DFT results

Crystal & Symmetry & Case & Functional & Cell parameter a [Å] & Cell parameter along the c axis [Å] & Calculated density [g/cm3] & Average nearest-neighbor distance ⟨dNN⟩ [Å] & Smallest first-neighbour distance of oxygen [Å] & Longest center-to-vertex distance in the O coordination polyhedron [Å] \\
\hline
ordered W0.75Mo0.25O3 & P4, No. 75 & ε_[001] = -2%, uniaxial & DFT (PBEsol) & 5.259 & 7.725 & 6.524 & 1.831 & 1.741 & 1.905 \\